Computed values

At the OFR2 level, a neutral H interstitial defect (H_i) in AlB2-type BaGa2 (24-atom host supercell, Ba-rich regime) (remark: doubtful: it includes the strain energy of another functional's geometry) shows an E_f of -0.3 eV.
According to r2SCAN meta-GGA, neutral Ti on the Pd site (Ti_Pd) in TiRh2Pd (P4/mmm, #123) (32-atom supercell, elemental reference states) has an E_f of -0.9 eV.
According to DFT-LDA, neutral As on the Sb site (As_Sb) (site 4 of 4) in In5GaAs2Sb4 (P1, #1) (36-atom supercell, elemental reference states) has an E_f of -0.1 eV.
According to DFT-LDA, a neutral Mg-on-Sr antisite in Sr3MgP (Pm-3m) (40-atom cell, from the pure elements) (remark: doubtful: it includes the strain energy of another functional's geometry) has an E_f of 1.3 eV.
At the SevenNet-l3i5 (machine-learned potential) level, neutral Hg on the Cu site (Hg_Cu) in CuHgF5 (P-1, #2) (28-atom supercell, elemental reference states) shows an E_f of 1.0 eV.
According to BEEF-vdW, a neutral vacant Sr site (Va_Sr) (site 2 of 2) in ordered Sr2NBr0.5I0.5 (R-3m, #166) (32-atom supercell, elemental reference states) (remark: doubtful: it includes the strain energy of another functional's geometry) has an E_f of 3.9 eV.
According to r2SCAN+SOC, a neutral vacant P site (Va_P) (site 2 of 3) in In5AlP3Sb3 (Cm, #8) (36-atom supercell, elemental reference states) (remark: doubtful: it includes the strain energy of another functional's geometry) has an E_f of 2.2 eV.
According to SevenNet-0 (machine-learned potential), neutral Al on the Ge site (Al_Ge) in La2AlGe2 (P4/mbm, #127) (30-atom supercell, elemental reference states) has an E_f of 0.7 eV.